Calculated properties

According to r2SCAN meta-GGA, the holmium nickel boride Ho2Ni3B6 (space group Cmmm, #65) has a V/N of 10 A^3/atom.

According to r2SCAN meta-GGA, the Sc-Zn-In compound Sc6Zn2In (space group Immm, #71) has a V/N of 22 A^3/atom.

According to r2SCAN meta-GGA, YZr2Cu6 (space group P6/mmm) has a V/N of 16 A^3/atom.

According to r2SCAN meta-GGA, the barium lead fluoride Ba4PbF10 (space group I4/mmm, #139) has a V/N of 19 A^3/atom.

At the r2SCAN+rVV10 level, the barium gold iodide Ba3AuI2 (space group C2/m, #12) shows a V/N of 42 A^3/atom.

At the r2SCAN+rVV10 level, C16H28O2S2Si4 (space group P-1, #2) shows a V/N of 10 A^3/atom.

According to r2SCAN meta-GGA, the Y-Sc-Al compound YSc5Al4 (space group P4/mmm, #123) has a V/N of 21 A^3/atom.

According to r2SCAN+rVV10, NH4I (space group P4/nmm) has a V/N of 13 A^3/atom.